At the hybrid DFT (HSE06) level, RbLuF4 (P21/m) shows a calculated least direct gap of 9.04 eV.
At the r2SCAN+rVV10 level, Tl$_2$ReO$_2$F$_4$ (No. 12) shows a net magnetic moment of 0.0 μB per atom.
At the r2SCAN+rVV10 level, Fr$_2$TeAt$_6$ (No. 186) shows a volume of 48 Å³ per atom.
At the DFT (r2SCAN) level, half-Heusler TaCoSb shows a density of 11.54 g/cm³, a cohesive energy of 5.16 eV/atom and a states at Fermi level of 0.95 per eV per atom.